platinum dialuminide in Fm-3m, No. 225, fluorite lattice, stretched by the same strain in all directions in the (100) plane, thickness free to change
functional: RPBE
remark: not checked against measurements; in r2SCAN an instability sets in before the peak
first-peak true stress of the perfect crystal in biaxial tension: 19.9 GPa
biaxial engineering strain ε_peak corresponding to the peak stress: 24 %

Ru in Fm-3m, in biaxial tension in (111), equal strains in the plane, free along its normal
functional: RPBE
remark: not checked against measurements; in r2SCAN an instability sets in before the peak
first-peak true stress of the perfect crystal in biaxial tension: 39.1 GPa
biaxial engineering strain ε_peak corresponding to the peak stress: 14 %

ZrN in Fm-3m, in biaxial tension in (110), equal strains in the plane, free along its normal
functional: r2SCAN
remark: not checked against measurements; in r2SCAN an instability sets in before the peak
first-peak true stress of the perfect crystal in biaxial tension: 51.5 GPa
biaxial engineering strain ε_peak corresponding to the peak stress: 26 %
ideal-strength-to-biaxial-modulus ratio: 0.102